Computed values

Calculations on a neutral Zr vacancy (13-fold site) in Zr3Te2 (No. 139) (Zr-rich limit, 25-atom supercell) with LDA (remark: doubtful: it includes the strain energy of another functional's geometry) yield a formation energy of 2.75 eV. Calculations on a neutral Fe vacancy in La2Fe2GeSi (No. 99) (24-atom supercell, elemental reference states) with PBEsol yield a formation energy of 1.12 eV. Calculations on a neutral Ba vacancy (site 2 of 2) in Ba3CaSn2O9 (No. 164) (30-atom supercell, elemental reference states) with r²SCAN+D3(BJ) yield a formation energy of 10.67 eV. Calculations on a neutral S vacancy (site 6 of 6) in TaMoS3Te (No. 6) (24-atom supercell, elemental reference states) with r²SCAN+D3(BJ) yield a formation energy of 3.31 eV. Calculations on a neutral W vacancy (next to 5 V and 9 W) in V3W5 (P4/mmm) (32-atom cell, V-rich) with r²SCAN+D3(BJ) (remark: doubtful: it includes the strain energy of another functional's geometry) yield a formation energy of 4.38 eV. With PBEsol, we obtain for a neutral Si vacancy (site 1 of 2) in TaSi3C4 (Amm2) (32-atom cell, from the pure elements) a formation energy of 3.23 eV. With PBEsol, we obtain for a neutral native Te interstitial in Y8As3Te4Se (No. 166) (32-atom supercell, elemental reference states) a formation energy of 3.10 eV. Calculations on a neutral Se vacancy (site 4 of 4) in ZnSe (No. 160) (Se-rich limit, 32-atom supercell) with r²SCAN yield a formation energy of 3.89 eV. Calculations on a neutral Si antisite on the Ge site in GeSi11 (No. 146) (Si-rich limit, 48-atom supercell) with HSE06 (remark: doubtful: it includes the strain energy of another functional's geometry) yield a formation energy of 0.16 eV. Calculations on a neutral Sn antisite on the Ti site in Sr3Ti2SnO9 (No. 164) (30-atom supercell, elemental reference states) with PBEsol (remark: doubtful) yield a formation energy of 5.03 eV. Calculations on a neutral Ru antisite on the Hf site in HfRuRhIn (No. 216) (32-atom supercell, elemental reference states) with PET-OMAD-S (machine-learned potential) yield a formation energy of 3.81 eV. Calculations on a neutral Fe vacancy (site 2 of 3) in Fe7Ir (No. 139) (Ir-rich limit, 32-atom supercell) with r²SCAN+rVV10 yield a formation energy of 2.22 eV.